First-principles data

Formula & Theory & Remark & Activation barrier from the adsorbed reactant [eV] \\
\hline
ring cleavage of cyclo[BBB]* to give BBB* on the (0001) facet of Ru & rev-vdW-DF2 & this method missed its lab check & 0.11 \\
breakdown of MoO$_2$(C$_2$H$_5$)Br already adsorbed on molybdenum (110) into MoO$_2$Br* and C$_2$H$_5$* & RPBE//rev-vdW-DF2 & - & 0.71 \\